With HSEsol, we obtain for RbVBr₃ (P6₃/mmc) a maximum local spin moment of 2.671 μ_B. In experiments on it, the ordered moment is 1.53 μB (for V, neutron diffraction). With DFT (r2SCAN), we obtain for a molybdenum dopant on a silicon site (Mo_Si) in BaSiP₂O₈ (C2/m) (1 out of 4) (remark: doubtful) a maximum local spin moment of 1.207 μ_B. Calculations on a selenium dopant on a chlorine site (Se_Cl) in Ag₂ZnCl₄ (I4̄) (dopant: Se, 12.5%) with DFT (r2SCAN) (remark: doubtful: the cells may differ in a second way, such as a distortion that only some of them made, so their differences needn't come from the stated change) yield a maximum local spin moment of 0.440 μ_B. Calculations on a palladium dopant on a gold site (Pd_Au) (site 3 of 3) in NiAu₃ (I4/mmm) (dopant: Pd, 8.33%) with PBEsol+SOC yield a maximum local spin moment of 0.168 μ_B and a maximum absolute m_orb over all atomic sites of 0.031 μ_B. Calculations on a neutral scandium vacancy (V_Sc) (site 4 of 4) in Sc₄InAl₂N₇ (Cm) (supercell of 42 atoms) with OFR2 yield a maximum local spin moment of 0.344 μ_B. Calculations on the (010) surface plane of orthorhombic BaVS₃ (film 11.4 angstroms in thickness) with HSEsol yield a maximum local spin moment of 0.927 μ_B. With hybrid DFT (HSE06), we obtain for the (001) surface plane of MnTe₂ (Pa3̄) (film 6.3 angstroms in thickness) a maximum local spin moment of 3.996 μ_B. Calculations on CaMnGe₂O₇ (C2) with PBEsol+U yield a maximum local spin moment of 3.085 μ_B. With mBJ, we obtain for Mg₅NiO₆ (C2/m) a maximum local spin moment of 1.775 μ_B. Calculations on a two-dimensional structure of MnCoO₄ (C2/m) (3 layers thick) with r2SCAN+D3(BJ) yield a maximum local spin moment of 2.677 μ_B. With HSE06+D3(BJ), we obtain for a two-dimensional structure of VOBr₂ (Immm) (2 layers thick) a maximum local spin moment of 0.903 μ_B. With LDA (VWN), we obtain for Cr₅Al (Cmmm) (remark: doubtful: the moment doesn't fit the electron count, so bands are partly filled on this k-mesh) a maximum local spin moment of 1.817 μ_B.